Simulation summary

Calculations on O_i near the a-HfO2/a-In3GaZn2O8 interface (5.1 Å into the amorphous HfO2 from interface 1, bonded to 3 Hf + 1 O at charge +2, bonded to 3 Hf at charge -2) with TASK (remark: one site in one model; one charge is only metastable; the defect moves or rebonds away from this site; a charge may be bound only by the small cell; the same calculation in HSE06 missed its lab check) yield a +2/+1 trap level above the valence band edge of amorphous In3GaZn2O8 of -1.41 eV and a +1/0 trap level above the valence band edge of amorphous In3GaZn2O8 of -1.26 eV.
With HISS, we obtain for N_O with added H near the a-Al2O3/a-In3GaZn2O8 interface (2.4 Å into the amorphous In3GaZn2O8 from interface 1) (remark: one site in one model; the passivant doesn't stay bonded at the defect; includes a wider rearrangement of the stack; its depth differs with its charge; the same calculation in HSE06 missed its lab check) a +6/+5 trap level above the valence band edge of amorphous In3GaZn2O8 of 1.54 eV and a +5/0 trap level above the valence band edge of amorphous In3GaZn2O8 of 1.96 eV.